PBE0-D3(BJ)/SMD//B3LYP-D4 predicts that H3PO4-induced Si–O scission of Si(NH2)3-OSiH3 (SiON cluster model) in water (3 added explicit waters, c(etchant) = 1 mol/L, along the associative path) (remark: this method missed its lab check; probably overstates the barrier, as another protonated group would leave first) has a Gibbs energy barrier at 25 °C (largest rise from the reactants or any minimum reached first, even off the path) of 111.3 kJ/mol and a log10 of the Eyring rate per bond in s⁻¹ (25 °C, 1 mol/L of etchant) of -6.7.

HSE06 on r2SCAN geometries predicts that an O atom (bonded to 4 Zn; 3.51 Å from the defect) at an O vacancy (charge 0; the missing O was bonded to 4 Zn; nearest metals Zn at 1.5 Å, Zn at 1.5 Å, Zn at 1.8 Å, Ga at 2.9 Å and Zn at 3.0 Å) in gallium zinc oxide (amorphous, 1 Ga per 2 Zn) (remark: such values missed their lab check; a learned potential made the glass) has a quadrupole coupling C_Q of ¹⁷O of -1.85 MHz.

r2SCAN on HSE06 geometries gives the C–Al complex (C_Si–Al_Si) in low quartz (SiO2) (charge +1, spin 1, about C1 symmetry, nucleus: Si with 4 O at 1.60 to 1.66 Å, 1.66 Å from the atom with the most spin) a net spin on the atom (in its Voronoi cell) of -0.008 electrons.

rev-vdW-DF2//r2SCAN+rVV10 gives the reaction Hf(NO3)4 → HfN4O12* (with its ring open) at a full inhibitor layer of aniline (bound by aniline → C6H6N* + ½ H2; 2.0 per nm²) on clean W(110) surface (simulation cell cross-section 1.48 nm²) (remark: not checked against measurements; from a constrained structure, not a true saddle) a transition-state energy (relative to the separated reactants) of -3.55 eV.

ωB97X-D3(BJ) predicts that gaseous SrMe2⁻ (doublet, anion of: dimethylstrontium) has a Hirshfeld charge on the Sr atom of 0.10 e, a Hirshfeld charge on each methyl ligand of -0.55 e, a Hirshfeld spin population on the Sr atom of 0.93 and a Hirshfeld spin population on each methyl ligand of 0.04.

BEEF-vdW on rev-vdW-DF2 geometries predicts that an ordered monolayer of the amine C4H11N (R-NH2 → RNH2*, R = butyl) on bare Cu(111) (5.21 molecules per nm², 2 per cell) (remark: this kind of calculation missed its lab check; such changes were mostly too negative; not every molecule is bonded to the surface) has a change in work function on coating of -2.00 eV.

PBEsol (partly with r2SCAN force constants) + T-matrix and Boltzmann transport predicts that interstitial H in alpha-Al2O3 in R-3c (charge -1, no free-carrier scattering, averaged over directions) (remark: the same calculation in r2SCAN missed its lab check on dopants that give free carriers; the defect's scattering is probably a little low) has a lattice thermal conductivity at 300 K (1e17 defects/cm³) of 36.5 W/(m K), a lattice thermal conductivity at 300 K (1e18 defects/cm³) of 36.4 W/(m K), a lattice thermal conductivity at 300 K (1e19 defects/cm³) of 35.9 W/(m K), a lattice thermal conductivity at 300 K (1e20 defects/cm³) of 31.8 W/(m K) and a lattice thermal conductivity at 300 K (1e21 defects/cm³) of 19.7 W/(m K).

scalar-relativistic CCSD(T) gives an isolated pair of neutral Sb and Os atoms (lowest electronic state found, relative to the separate atoms) (remark: not checked against measurements; lacks spin-orbit coupling, which matters here) an interaction energy (1.8 Å apart) of 5.888 eV, an interaction energy (2 Å apart) of -0.087 eV and an interaction energy (2.2 Å apart) of -2.030 eV.

r2SCAN on r2SCAN+rVV10 geometries predicts that a surface Ru atom (bonded to H and 9 Ru; level with the adsorbate-free surface's top heavy atom; one of 2 alike) beside reacted MeSH (split into CH3S (on Ru) and H (on Ru)) on clean Ru(0001) surface (at a coverage of 0.99/nm²) (remark: other products may be lower) has a Bader charge of Ru (ground state) of 0.01 e and a Bader charge of Ru (with the core hole, counting its charge) of -0.27 e.

PBEsol ΔSCF on r2SCAN+rVV10 geometries predicts that a surface O atom (bonded to 2 W; 1.8 Å below the surface's top heavy atom; one of 8 alike) of pristine monoclinic WO3(001) (remark: its lab check passed, but had no case like this) has a core-level O 1s binding energy (from the vacuum level, calibrated to one measured line) of 537.11 eV and a core-level O 1s binding-energy shift (relative to the substrate's own line) of 0.13 eV.

r2SCAN ΔSCF on r2SCAN+rVV10 geometries gives an O atom (bonded to 2 Si of the surface) of reacted N2O (split into N2 (on Ni) and O (on Si)) on clean NiSi(010) slab (Miller indices referred to the Pnma cell with b shortest) (at a coverage of 0.89/nm²) (remark: its lab check passed, but had no case like this; the thin slab distorts; the surface is metastable, as it has a lower form; other products may be lower) a core-level O 1s binding energy (from the Fermi level, calibrated to one measured line) of 530.45 eV.

PBE0-D3(BJ)//ωB97X-D3(BJ) gives the reaction BH2(NCO)(g) + e⁻ → BH2⁻(g) + NCO(g) (remark: not checked against measurements; a ground state's spin is unsure) a thermochemical threshold energy at 0 K of 5.47 eV.

HSE06 on r2SCAN geometries gives an O atom (bonded to 2 In and 1 Ga; 3.03 Å from the defect) at interstitial H (charge -1; as H on metal; nearest metals In at 1.9 Å, In at 1.9 Å, Ga at 3.2 Å, Ga at 3.2 Å and Zn at 3.3 Å) in InGaZnO4 in a low-density amorphous state at 4.75 g/cm³ (remark: such values missed their lab check; a learned potential made the glass; usually not the lowest form at this charge; includes a lasting rearrangement of the glass) a quadrupole coupling C_Q of ¹⁷O of 4.63 MHz.

r2SCAN+rVV10 predicts that BuPO3H2 adsorbed on Mo(110), with half a layer of O in threefold hollows (2×1) (coverage 0.55 per nm², intact) (remark: at best metastable, as a reacted form is lower in r2SCAN+rVV10) has a shortest bond from adsorbate O to surface Mo of 2.18 Å, a shortest hydrogen bond (O-H···O, from the adsorbate's H to the acceptor) of 1.61 Å, a largest change in P-O bond length on adsorption of 0.088 Å, a largest change in O-H bond length on adsorption of 0.054 Å and a largest change in P-C bond length on adsorption of -0.014 Å.

rev-vdW-DF2 predicts that solid Sb4O6 (SMILES [O]1[Sb]2[O][Sb]3[O][Sb]1[O][Sb]([O]2)[O]3) (molecular crystal, space group Fd-3m, 2 formula units per primitive cell) (remark: this method missed its lab check on differences between like compounds) has a change in zero-point energy on sublimation of -0.5 kJ/mol.

r2SCAN with a full core hole gives an O atom (neighbours Ga at 1.83 Å (which has 4 O), Ga at 1.89 Å (4 O), Zn at 1.92 Å (4 O); 2.41 Å from the defect) at an O vacancy (charge 0; the missing O was bonded to 3 Ga; nearest metals Ga at 1.5 Å, Ga at 1.7 Å, Ga at 2.6 Å, Ga at 3.4 Å and Zn at 3.4 Å) in amorphous InGaZnO_x (In/Ga/Zn molar ratio 1/2/1) (1 eV broadening, energies calibrated against the measured ZnO peak) (remark: such values missed their lab check; a learned potential made the glass) an onset of the O K-edge absorption (where the cross-section reaches 0.25 Mb) of 532.85 eV, a centroid of the O K-edge absorption (over 528 to 548 eV) of 538.87 eV, a peak energy of the O K-edge absorption (1st of 2 peaks) of 536.1 eV and a peak energy of the O K-edge absorption (2nd of 2 peaks) of 543.5 eV.

HSE predicts that Ru on the Hf site (Ru_Hf) in monoclinic HfO2 in P21/c (charge -3, spin 1/2, about C1 symmetry, nucleus: O with 2 Hf at 1.93 to 1.94 Å, 3.13 Å from the atom with the most spin) (remark: this charge is never the stable one) has a principal ¹⁷O hyperfine value (smallest in size) of -1.70 MHz, a principal ¹⁷O hyperfine value (middle in size) of -1.75 MHz, a principal ¹⁷O hyperfine value (largest in size) of -4.43 MHz and a core-polarization part of the isotropic ¹⁷O hyperfine coupling of 0.46 MHz.

r2SCAN on r2SCAN+rVV10 geometries predicts that a C atom (in C2H5S; bonded to 2 H, C and S) of reacted EtSH (split into C2H5S (on In) and H (on O)) on hydroxylated (111) surface of bixbyite-type In2O3 with a bridging OH coverage of 3.4 nm⁻² (at a coverage of 0.56/nm²) (remark: other products may be lower) has a Bader charge of C (ground state) of -0.04 e, a Bader charge of C (with the core hole, counting its charge) of -1.05 e and an adsorbate's gain of Bader electrons with the core hole (which overstates the charge transfer) of 0.21.

harmonic transition-state theory on rev-vdW-DF2 predicts that the elementary step Al(CH3)BrCl* → Al(CH3)Cl* + Br* at the Al/Sc-terminated (111) surface of Al3Sc (remark: this method missed its lab check on barriers) has a log10 of the forward rate constant in s⁻¹ (200 °C) of 11.4, a log10 of the forward rate constant in s⁻¹ (300 °C) of 11.5, a log10 of the forward rate constant in s⁻¹ (400 °C) of 11.6, a log10 of the backward rate constant in s⁻¹ (300 °C, per site at unit coverages) of 9.6 and a log10 of the reaction probability per collision from the gas (300 °C) of 0.0.

harmonic transition-state theory on RPBE//rev-vdW-DF2 predicts that surface decomposition of SiCl3F* to SiCl2F* + Cl* on the Si termination of tetragonal-phase MoSi2(112) has a log10 of the backward rate constant in s⁻¹ (300 °C, per site at unit coverages) of -5.7 and a log10 of the reaction probability per collision from the gas (300 °C) of -12.8.

transition-state theory on optB88-vdW//r2SCAN+rVV10 gives tetrakis(dimethylamido)molybdenum adsorbed on bare C54-TiSi2(001) (1.57 nm² cell, gas at 10 Pa) (remark: not checked against measurements; the slab has a lower form) a log10 of the equilibrium fractional coverage by the intact molecule, ignoring reactions (250 °C) of 0.0.

rev-vdW-DF2 gives the reaction NiCp(NO)* + O* → Ni(cyclo[CCHCHCHCH])(NO)* + OH* on Ni(111) (remark: this method puts whole depositions too far uphill; a ligand is bound by another atom than usual) a reaction energy (each species adsorbed separately) of -0.36 eV.

r2SCAN+rVV10 gives SiMeCl3 adsorbed on Si(100)-(2×1), with one Cl on each dimer atom (molecularly adsorbed at 0.85 per nm²) a net Bader charge on the adsorbate of 0.00 e and a vacuum level shift on adsorption of 0.23 eV.

HSE predicts that As on the F site (As_F) in rutile MgF2 in P42/mnm has an emission width at 300 K (hole capture at charge +1) of 0.95 eV.

PBEsol + Kubo-Greenwood gives randomly placed Hf atoms on Si sites in HfSi2 in Cmcm (concentration 9% on the silicon sublattice, 5.9 per 100 sites overall, frozen ions, orientationally averaged) (remark: not checked against measurements; many defects may have changed form on relaxing; a cell changed shape, which a film might not allow) a residual resistivity of 170 μΩ cm and a residual resistivity per defect concentration of 29 μΩ cm per % of sites.

r²SCAN gives orthorhombic CuTe (crystal structure from r²SCAN, cell edges a, b, c in order of increasing length) (remark: without dispersion, so weakly bound layers or chains may lie too far apart; the lattice has imaginary phonons at 295 K in one or more functionals) a mean Fermi velocity of 9.03 ×10⁵ m/s.

HSE06-D3//r2SCAN+rVV10 gives HCl on GaN(10-10) with NH2 on all top Ga sites and H on all top N sites, one per site (coverage 1.01 per nm², reacted: split into Cl (unbound) and H (on N), 1 Cl-H bond opened) (remark: not checked against measurements; other products may be lower) a reactive adsorption energy from the gas (negative if exothermic) of -1.69 eV.

optB88-vdW//rev-vdW-DF2 gives the elementary step Ti(HF)(NH)F3* → Ti(NH)F3* + HF* on TiN(100) with mixed N/Ti termination (remark: the same calculation in rev-vdW-DF2 missed its lab check; freeing the products takes more than this barrier; a reactant or product has no intact minimum) an activation barrier from the adsorbed reactant of 0.26 eV.

LDA predicts that polar orthorhombic (Pca21) ZrO2 with Sr on 3.12% of the cation sites and compensating vacancies on 1.56% of the O sites ((111) film at -1% biaxial strain, one quasi-random Zr31SrO63 cell, single domain, axis 1 the long one and 3 along the polarization as counted from fluorite) (remark: not checked against measurements) has an elastic constant C44 of 85 GPa, an elastic constant C55 of 89 GPa and an elastic constant C66 of 120 GPa.

r2SCAN with HSE06 band edges gives Rh on the Si site (Rh_Si) in zinc blende GeSi in F-43m a zero phonon line (electron capture at charge +1) of 0.66 eV.

RPBE on rescaled r2SCAN geometries gives interstitial H (H_i) diffusion in IrAl in Pm-3m (remark: not checked against measurements; the real crystal is probably full of vacancies, unlike this ideal one) a migration barrier for diffusion in three dimensions (without zero-point energy) of 0.60 eV and a migration barrier for diffusion in three dimensions (with zero-point energy from r2SCAN) of 0.61 eV.

r²SCAN gives orthorhombic Pbca (antipolar) ZrO2 doped with Y at a 6.25% cation-site fraction and O-deficient through 1.56% compensating and 1.56% uncompensated O-site vacancies (no applied stress, one SQS realization with cell contents Zr30Y2O62) (remark: not checked against measurements) an energy relative to the polar Pca21 phase of -4.7 meV per formula unit.